compound & space group & case & functional & remark & result \\
\hline
HfO2 & Pca21 & Mg on Hf's site next to a vacancy of O, in its lowest form at each charge & r2SCAN & not checked against measurements & lowest principal value of the elastic dipole (positive if it expands the crystal) (charge 0) -6.0 eV; middle principal value of the elastic dipole (positive if it expands the crystal) (charge 0) 2.0 eV; highest principal value of the elastic dipole (positive if it expands the crystal) (charge 0) 4.8 eV \\
4H-SiC & P6_3mc & interstitial O adjacent to C-site B, energetically preferred configuration in each charge state & DD-r²SCAN & not checked against measurements & lowest principal value of the elastic dipole (positive if it expands the crystal) (charge +2, Fermi level at the valence band top) 5.3 eV; middle principal value of the elastic dipole (positive if it expands the crystal) (charge +2, Fermi level at the valence band top) 16.8 eV; highest principal value of the elastic dipole (positive if it expands the crystal) (charge +2, Fermi level at the valence band top) 29.3 eV \\
low quartz (SiO2) & - & Si-site Zn, energetically preferred configuration in each charge state & HSE06 & the supercell may bias an open shell's anisotropy; not checked against measurements & lowest principal value of the elastic dipole (positive if it expands the crystal) (charge -1, Fermi level at the valence band top) 0.2 eV; middle principal value of the elastic dipole (positive if it expands the crystal) (charge -1, Fermi level at the valence band top) 0.7 eV; highest principal value of the elastic dipole (positive if it expands the crystal) (charge -1, Fermi level at the valence band top) 6.2 eV \\
cubic diamond (C) & - & Cd at a substitutional site, energetically preferred configuration in each charge state & DD-r²SCAN & - & lowest principal value of the elastic dipole (positive if it expands the crystal) (charge 0) 39.9 eV; middle principal value of the elastic dipole (positive if it expands the crystal) (charge 0) 39.9 eV; highest principal value of the elastic dipole (positive if it expands the crystal) (charge 0) 53.4 eV \\
bixbyite In2O3 & - & O-site As, energetically preferred configuration in each charge state & r2SCAN & not checked against measurements & lowest principal value of the elastic dipole (positive if it expands the crystal) (charge +1, Fermi level at the valence band top) 11.2 eV; middle principal value of the elastic dipole (positive if it expands the crystal) (charge +1, Fermi level at the valence band top) 17.1 eV; highest principal value of the elastic dipole (positive if it expands the crystal) (charge +1, Fermi level at the valence band top) 29.2 eV \\
osbornite (TiN) & - & missing Ti atom adjacent to Ti-site Zr, in the lowest-lying minimum on its diffusion path & RPBE & not checked against measurements & lowest principal value of the elastic dipole (positive if it expands the crystal) 3.6 eV; middle principal value of the elastic dipole (positive if it expands the crystal) 4.2 eV; highest principal value of the elastic dipole (positive if it expands the crystal) 5.4 eV \\
InGaZnO4 & P2/m & interstitial H adjacent to Zn-site Li, ordered cation distribution, stable (not metastable) configuration for each charge state & DD-r²SCAN & not checked against measurements & lowest principal value of the elastic dipole (positive if it expands the crystal) (charge 0) -3.8 eV; middle principal value of the elastic dipole (positive if it expands the crystal) (charge 0) -0.8 eV; highest principal value of the elastic dipole (positive if it expands the crystal) (charge 0) 3.0 eV \\
m-ZrO2 & - & O-site N adjacent to O-site C, energetically preferred configuration in each charge state & HSE06 & not checked against measurements & lowest principal value of the elastic dipole (positive if it expands the crystal) (charge +1, Fermi level at the valence band top) -4.3 eV; middle principal value of the elastic dipole (positive if it expands the crystal) (charge +1, Fermi level at the valence band top) 2.6 eV; highest principal value of the elastic dipole (positive if it expands the crystal) (charge +1, Fermi level at the valence band top) 5.2 eV \\